We ran DFT-r2SCAN on O7Sr2Ta2 [Cmcm, no. 63] and found that its density is 6.99 g/cm³, its energy above competing phases is -11 meV/atom and its cohesive energy is 6.91 eV/atom.
We ran DFT-HSE06 on Be2H8Rb2Sr [R-3m, no. 166] and found that its calculated least direct gap is 5.68 eV.
We ran DFT-HSE06 on F6GeMg [R-3, no. 148] and found that its calculated least direct gap is 8.73 eV and its calculated band gap with spin-orbit coupling is 8.72 eV.
When Li4RuH5 [I4/m] is calculated with DFT-PBEsol, the bulk modulus is 52 GPa.
We ran DFT-r2SCAN on antiperovskite La3AlN [Pm-3m] and found that its density is 5.73 g/cm³, its energy above competing phases is -65 meV/atom, its cohesive energy is 4.92 eV/atom and its states at Fermi level is 0.46 per eV per atom.
We ran DFT-r2SCAN on a (11-20)-oriented surface of CaNi5 [P6/mmm, no. 191] and found that its work function is 3.82 eV.
We ran DFT-r2SCAN on the (015) surface of Lu3Mn4Ge4 [Immm] and found that its surface energy is 1.47 J/m2.
We ran DFT-r2SCAN on Hf3Se [Cmcm, no. 63] and found that its energy of formation is -0.64 eV/atom.